- ZrCp(NMe2)3 adsorbed on bare α-Al2O3(0001), coverage 0.73 per nm², intact: ωB97M-V//r2SCAN+rVV10 (remark: not checked against measurements; partly dissociated, with a bond stretched by over 18%; at best metastable, as a reacted form is lower in r2SCAN+rVV10) adsorption energy, negative when adsorption is favourable -4.36 eV
- MoO2Cl2 adsorbed on Mo(110) precovered with 16.9 Si per nm², 1.12 nm² cell: RPBE//rev-vdW-DF2 (remark: the same calculation in rev-vdW-DF2 missed its lab check on clean surfaces; the surface itself rearranges; the layer rearranges into a higher form than its reference, and a lower one may exist; a ligand has nearly left the adsorbed molecule) surface binding energy of the adsorbate, Eb (negative if bound) -0.30 eV